Ga2VO4 in P4122, double counting: following, bands: pbesol, kelvin: 600 by PBEsol+DMFT at 600 K, paramagnetic → paramagnetic bandgap E_g calculated with DMFT 0.9 eV, largest long-time local moment (z component, paramagnetic DMFT) 2.91 μB, largest single-axis instantaneous local moment from dynamical mean-field theory 2.99 μB
Mn5O8 in C2/m by PBEsol+DMFT at 600 K, paramagnetic (remark: probably too wide) → paramagnetic bandgap E_g calculated with DMFT 2.52 eV